First-principles data

orthorhombic Ba$_2$InP$_2$ [Cmc2$_1$], (001) biaxial strain, ε = +1% | MVS (remark: doubtful) | density of states within about 0.2 eV of the Fermi energy 0.288 states/eV per atom